Calculated properties

crystal & symmetry & system & functional & remark & carbon-13 contact hyperfine coupling [MHz] & b(¹³C) (where A∥ = a + 2b) [MHz] \\
\hline
3C-SiC & F-43m & Si-site Au, 3C polytype, charge 0, spin 3/2, about Td symmetry, nucleus: C with 4 Si at 1.88 to 1.89 Å, 4.78 Å from the atom with the most spin, mean of 12 alike & r2SCAN on HSE06 geometries & in a test radical the isotropic part was over 25% off the all-electron value & 6.25 & 1.40 \\
diamond (C) & - & Be substitutional, charge +1, spin 3/2, about Td symmetry, nucleus: C with 4 C at 1.54 Å, 4.36 Å from the atom with the most spin, mean of 12 alike & r2SCAN on HSE06 geometries & in a test radical the isotropic part was over 25% off the all-electron value & -1.12 & 0.23 \\